First-principles data

2H polytype of MoTe2 (P63/mmc) with iodine replacing 6.25% of the tellurium (1.6×10²¹ dopant atoms per cm³), bulk van der Waals crystal, ordered neutral dopants, lattice fixed at undoped-host r2SCAN+rVV10 values, 3m site, without spin-orbit coupling | HSE06 on r2SCAN+rVV10 geometries (remark: not checked against measurements; another form is close in energy, and other methods may prefer it; its carriers are neither clearly free nor bound; the conduction band edge is ill-defined) | shift on doping of the lowest level into which the conduction band edge splits: -0.673 eV | spectral weight of the lowest level into which the conduction band edge splits: 32 % | shift on doping of the second-lowest level into which the conduction band edge splits: 0.135 eV | spectral weight of the second-lowest level into which the conduction band edge splits: 50 %
Zn2SnO4 (P4122) with Hf at 3.1×10²¹ cm⁻³ on 12.5% of Zn sites, charge-neutral periodic doping, site bonded to 6 oxygen atoms, cell fixed to the undoped r2SCAN lattice, dopant site symmetry 1, no spin-orbit interaction | LAK on r2SCAN geometries (remark: not checked against measurements; another form is close in energy, and other methods may prefer it; the conduction band edge is ill-defined) | shift on doping of the lowest level into which the conduction band edge splits: -0.733 eV | spectral weight of the lowest level into which the conduction band edge splits: 69 % | shift on doping of the second-lowest level into which the conduction band edge splits: 1.196 eV | spectral weight of the second-lowest level into which the conduction band edge splits: 25 %